First-principles data

Compound; Symmetry; Functional; Result
Pt₃VMg₂; P4/mmm; r²SCAN; E_hull (compound itself excluded from the hull) 28 meV/atom
CuNd₂BaO₅; P4/mbm; r²SCAN; formation energy -2.9 eV per atom